Computed values

## Rb2S (Pnma)
an independent-particle absorption spectrum (r2SCAN, shifted to HSE06's gap) results
theoretical maximum solar cell efficiency for a film 50 nm thick: 0.6 %
computed absorption onset relative to the band gap: 0.24 eV